Simulation summary

With r2SCAN meta-GGA, we obtain for triclinic Ru2Tm3La2(2-10) surface (P-1) an E_vac − E_F of 2.91 eV.
With r2SCAN meta-GGA, we obtain for cubic Pt21Rh3Y8 (Fm-3m) a K_0 of 182 GPa.
Calculations on monoclinic AcTe3 (P21/m) with r2SCAN+rVV10 yield a maximum on-site magnetic moment of 0.16 Bohr magnetons, a μ_0M_s of 0.00 T, a spin polarization ratio at the Fermi energy (absolute value) of 0.00 % and an energy by which FM order is favored over the best competing order of -8 meV per magnetic atom.
With r2SCAN+rVV10, we obtain for tetragonal Sc5GeTe4 (I4/m) a net magnetization of 0.00 μB/atom.
Calculations on Ca4MgSn3 (I4/mcm) with r2SCAN meta-GGA yield a rigidity modulus of 19 GPa and a tensile modulus of 50 GPa.
With r2SCAN+U, we obtain for triclinic Si3O5 (P1) a volume of 13.1 Å3/atom.
With RPBE, we obtain for trigonal AlPt3Fe2(0001) surface (P-3m1) (slab: large) a DFT (RPBE) adsorption energy for O* of 1.09 eV.
Calculations on monoclinic chromium molybdate (Cr2Mo3O12) (C2/c) with r2SCAN+U yield a maximum on-site magnetic moment of 2.36 Bohr magnetons, a μ_0M_s of 0.00 T and an energy by which FM order is favored over the best competing order of -9 meV per magnetic atom.
With HSE06 hybrid DFT, we obtain for monoclinic Al2GaCoO6 (P2/c) a calculated smallest direct gap of 3.96 eV and a calculated E_gap with SO coupling of 3.91 eV.
With r2SCAN meta-GGA, we obtain for tetragonal Nb2Ba3O7(001) surface (I4/mmm) a surface energy of 0.51 J/m^2.
Calculations on orthorhombic AlSi3C3N (Pmn21) (carriers: holes) with HSE06 with spin-orbit coupling where it matters, at 300 K yield a hole density-of-states effective mass (HSE06) of 1.01 m_0.
With HSE06 hybrid DFT, we obtain for orthorhombic bismuth antimonate (BiSbO4) (Pnna) a calculated smallest direct gap of 4.28 eV, a calculated E_gap with SO coupling of 3.99 eV, a calculated density of 8.14 g/cm3 and an energy above the lowest-energy combination of other phases of -68 meV per atom.